{"compound": "Cu2ZnSiSe3S", "space_group": "No. 1", "method": "DFT-r2SCAN", "volume [Å³ per atom]": 20.3}
{"compound": "Hf11Ga10", "space_group": "No. 139", "method": "DFT-r2SCAN", "width of the hyperbolic range of photon energy [eV]": 0.00, "chroma C*": 6, "lightness L*": 78, "redness a*": -1, "yellowness b*": 6, "least plasma energy over polarisations [eV]": 1.24}
{"compound": "Ba2MgCoCr2F14", "space_group": "No. 15", "method": "r2SCAN+U", "remark": "the magnetic order is undecided", "largest atomic moment [μB]": 2.64, "magnetisation [T]": 0.00, "lead of parallel spins over the best other order [meV per magnetic atom]": -5}
{"compound": "pyrochlore Dy2Sn2O7", "method": "DFT-HSE06", "remark": "4f levels left out", "calculated band gap [eV]": 4.54}